DFT results

epsilon-Cu<sub>3</sub>Sn (Pmmn) (averaged over orientations, single crystal with fully diffuse surfaces, with the a axis shorter than b) was studied in PBEsol + a Boltzmann size-effect model (remark: not checked against measurements; its bulk resistivity comes from a calculation that missed its lab check), where its thin-film resistivity at 295 K and 5 nm thickness equals 14.7 μΩ-cm, its thin-film resistivity at 295 K and 10 nm thickness equals 10.5 μΩ-cm, its thin-film resistivity at 295 K and 20 nm thickness equals 8.23 μΩ-cm and its thin-film resistivity at 295 K and 50 nm thickness equals 6.79 μΩ-cm.
Within r2SCAN + a Boltzmann size-effect model, L10 TiGa (P4/mmm) ((001) top surface, current along [100], single crystal with fully diffuse surfaces) (remark: not checked against measurements; its bulk resistivity comes from a calculation that missed its lab check) is found to have a thin-film resistivity at 295 K and 5 nm thickness of 16.7 μΩ-cm, a thin-film resistivity at 295 K and 10 nm thickness of 14.3 μΩ-cm and a thin-film resistivity at 295 K and 20 nm thickness of 13.1 μΩ-cm.
Re2C (P63/mmc) ((10-10) top surface, current along [-12-10], single crystal with fully diffuse surfaces) was studied in r2SCAN + a Boltzmann size-effect model (remark: not checked against measurements; its bulk resistivity comes from a calculation that missed its lab check), where its thin-film resistivity at 295 K and 5 nm thickness equals 25.0 μΩ-cm, its thin-film resistivity at 295 K and 10 nm thickness equals 18.4 μΩ-cm and its thin-film resistivity at 295 K and 20 nm thickness equals 14.7 μΩ-cm.
Within PBEsol + a Boltzmann size-effect model, CrB-type VB (Cmcm) (averaged over orientations, single crystal with fully diffuse surfaces) (remark: not checked against measurements; its bulk resistivity comes from a calculation that missed its lab check) is found to have a thin-film resistivity at 295 K and 5 nm thickness of 21.4 μΩ-cm, a thin-film resistivity at 295 K and 10 nm thickness of 15.6 μΩ-cm, a thin-film resistivity at 295 K and 20 nm thickness of 12.3 μΩ-cm and a thin-film resistivity at 295 K and 50 nm thickness of 10.3 μΩ-cm.
cubic Cd<sub>3</sub>In (Pm-3m) ((001) top surface, current in that plane and perpendicular to [100], single crystal with fully diffuse surfaces) was studied in PBEsol + a Boltzmann size-effect model (remark: not checked against measurements; its bulk resistivity comes from a calculation that missed its lab check; the lattice has imaginary phonons at 295 K in one or more functionals), where its thin-film resistivity at 295 K and 5 nm thickness equals 16.2 μΩ-cm, its thin-film resistivity at 295 K and 10 nm thickness equals 12.1 μΩ-cm and its thin-film resistivity at 295 K and 20 nm thickness equals 9.87 μΩ-cm.
AlB2-type TaB<sub>2</sub> (P6/mmm) (averaged over orientations, single crystal with fully diffuse surfaces) was studied in r2SCAN + a Boltzmann size-effect model (remark: not checked against measurements; its bulk resistivity comes from a calculation that missed its lab check), where its thin-film resistivity at 295 K and 5 nm thickness equals 17.3 μΩ-cm, its thin-film resistivity at 295 K and 10 nm thickness equals 14.4 μΩ-cm, its thin-film resistivity at 295 K and 20 nm thickness equals 12.8 μΩ-cm and its thin-film resistivity at 295 K and 50 nm thickness equals 12.0 μΩ-cm.
hexagonal Laves phase ScOs<sub>2</sub> ((10-10) top surface, current along [-12-10], single crystal with fully diffuse surfaces) was studied in r2SCAN + a Boltzmann size-effect model (remark: not checked against measurements; its bulk resistivity comes from a calculation that missed its lab check; the mean free path is too short for Boltzmann transport to be reliable), where its thin-film resistivity at 295 K and 5 nm thickness equals 121 μΩ-cm, its thin-film resistivity at 295 K and 10 nm thickness equals 112 μΩ-cm and its thin-film resistivity at 295 K and 20 nm thickness equals 108 μΩ-cm.
half-Heusler MgNiSb (F-43m) ((110) top surface, current in that plane and perpendicular to [1-10], single crystal with fully diffuse surfaces) was studied in r2SCAN + a Boltzmann size-effect model (remark: not checked against measurements; its bulk resistivity comes from a calculation that missed its lab check), where its thin-film resistivity at 295 K and 5 nm thickness equals 16.1 μΩ-cm, its thin-film resistivity at 295 K and 10 nm thickness equals 12.8 μΩ-cm and its thin-film resistivity at 295 K and 20 nm thickness equals 10.8 μΩ-cm.
Within PBEsol + a Boltzmann size-effect model, cubic Li<sub>2</sub>IrIn (F-43m) (averaged over orientations, single crystal with fully diffuse surfaces) (remark: not checked against measurements; its bulk resistivity comes from a calculation that missed its lab check) is found to have a thin-film resistivity at 295 K and 5 nm thickness of 17.7 μΩ-cm, a thin-film resistivity at 295 K and 10 nm thickness of 12.8 μΩ-cm, a thin-film resistivity at 295 K and 20 nm thickness of 10.1 μΩ-cm and a thin-film resistivity at 295 K and 50 nm thickness of 8.39 μΩ-cm.
Within r2SCAN + a Boltzmann size-effect model, cubic LiRhIn<sub>2</sub> (Fm-3m) ((111) top surface, current along [10-1], single crystal with fully diffuse surfaces) (remark: not checked against measurements; its bulk resistivity comes from a calculation that missed its lab check) is found to have a thin-film resistivity at 295 K and 5 nm thickness of 18.5 μΩ-cm, a thin-film resistivity at 295 K and 10 nm thickness of 13.4 μΩ-cm and a thin-film resistivity at 295 K and 20 nm thickness of 10.8 μΩ-cm.
Within PBEsol + a Boltzmann size-effect model, α-Ti (P6<sub>3</sub>/mmc) ((11-20) top surface, current in that plane and perpendicular to [0001], single crystal with fully diffuse surfaces) (remark: the lattice has imaginary phonons at 295 K in one or more functionals) is found to have a thin-film resistivity at 295 K and 5 nm thickness of 61.9 μΩ-cm, a thin-film resistivity at 295 K and 10 nm thickness of 54.9 μΩ-cm and a thin-film resistivity at 295 K and 20 nm thickness of 51.7 μΩ-cm.
Within r2SCAN + a Boltzmann size-effect model, orthorhombic Ga (Cmcm) ((100) top surface, current in that plane and perpendicular to [001], single crystal with fully diffuse surfaces) (remark: the lattice has imaginary phonons at 295 K in one or more functionals) is found to have a thin-film resistivity at 295 K and 5 nm thickness of 15.5 μΩ-cm, a thin-film resistivity at 295 K and 10 nm thickness of 12.7 μΩ-cm and a thin-film resistivity at 295 K and 20 nm thickness of 11.4 μΩ-cm.
stage-1 LiC<sub>6</sub> (averaged over orientations, single crystal with fully diffuse surfaces) was studied in RPBE + a Boltzmann size-effect model (remark: not checked against measurements; its bulk resistivity comes from a calculation that missed its lab check), where its thin-film resistivity at 295 K and 5 nm thickness equals 39.7 μΩ-cm, its thin-film resistivity at 295 K and 10 nm thickness equals 27.0 μΩ-cm, its thin-film resistivity at 295 K and 20 nm thickness equals 19.6 μΩ-cm and its thin-film resistivity at 295 K and 50 nm thickness equals 14.6 μΩ-cm.
Within r2SCAN + a Boltzmann size-effect model, Nb2B3 (Cmcm) ((010) top surface, current along [001], single crystal with fully diffuse surfaces) (remark: not checked against measurements; its bulk resistivity comes from a calculation that missed its lab check) is found to have a thin-film resistivity at 295 K and 5 nm thickness of 13.6 μΩ-cm, a thin-film resistivity at 295 K and 10 nm thickness of 11.3 μΩ-cm and a thin-film resistivity at 295 K and 20 nm thickness of 10.0 μΩ-cm.
tetragonal Al<sub>4</sub>Ca (I4/mmm) ((111) top surface, current in that plane and perpendicular to [1-10], single crystal with fully diffuse surfaces) was studied in r2SCAN + a Boltzmann size-effect model (remark: not checked against measurements; its bulk resistivity comes from a calculation that missed its lab check), where its thin-film resistivity at 295 K and 5 nm thickness equals 90.4 μΩ-cm, its thin-film resistivity at 295 K and 10 nm thickness equals 68.7 μΩ-cm and its thin-film resistivity at 295 K and 20 nm thickness equals 57.1 μΩ-cm.
hexagonal Re<sub>3</sub>N (P-6m2) ((0001) top surface, current along [11-20], single crystal with fully diffuse surfaces) was studied in r2SCAN + a Boltzmann size-effect model (remark: not checked against measurements; its bulk resistivity comes from a calculation that missed its lab check), where its thin-film resistivity at 295 K and 5 nm thickness equals 21.9 μΩ-cm, its thin-film resistivity at 295 K and 10 nm thickness equals 19.4 μΩ-cm and its thin-film resistivity at 295 K and 20 nm thickness equals 18.0 μΩ-cm.